[r²SCAN+rVV10] Zr2In5Te2 (I4/mmm): cell volume per atom = 25 Å³/atom
[r²SCAN] (1 -1 1) triclinic Li20Sr10GeSi8O36(O2)2 surface (P1, no. 1): surface formation energy = 0.9 J/m²
[r²SCAN] orthorhombic Ca2Cu2Al (Immm, no. 71): magnetic moment = 0.0 μB/atom
[r²SCAN+U] orthorhombic MnTi2O6 (Pbcn, no. 60): formation energy per atom = -2.8 eV atom⁻¹